Simulation summary

r2SCAN meta-GGA run on Ti4Nb3Al9 (P4/mmm), neutral Nb-on-Al antisite (next to 8 Al and 4 Ti), 32-atom cell, from the pure elements finished: formation energy = -0.78 eV
DFT (PBE) run on NiSi2 (Fm-3m) finished: density of states at the Fermi level = 0.299 states/eV per atom, mean Fermi velocity = 6.832 10⁵ m/s
vdW-DF-C09 run on 1T-titanium diselenide (P-3m1), As incorporated on the Se sublattice, 25% As-doped finished: density of states within about 0.4 eV of the Fermi level = 0.453 states/eV per atom
DFT (PBE) run on wurtzite HgTe (P63mc), (10-10) surface, 12.0 Å film finished: calculated band gap = 0.38 eV [observed: bulk HgTe (F-43m): band gap 0.0 eV (300 K)]